compound	method	binding energy [meV/Å²]	spacing [Å]	interface dipole [eV]
arsenene/zirconium nitride iodide van der Waals heterostructure	r²SCAN+rVV10	12.78	3.76	0.118
Mo0.75W0.25S2 on MoSe2	r²SCAN+rVV10	17.53	3.446	0.012
MoTe2 on In2Se3-tet	r²SCAN+rVV10	14.31	3.702	-0.039
indium monoselenide/BiITe van der Waals heterostructure	r²SCAN+rVV10	11.45	3.587	0.03